gaseous Cu(NH2)(acac), name: (acetylacetonato)(amido)copper | ωB97M-V//ωB97X-D3(BJ) (remark: spin-contaminated) | Cu 3d contribution to the hole orbital after ionisation without geometry relaxation 52 % | O 2p contribution to the hole orbital after ionisation without geometry relaxation 36 % | C 2p contribution to the hole orbital after ionisation without geometry relaxation 6 % | √⟨r²⟩ of the orbital emptied upon vertical ionization 1.6 angstrom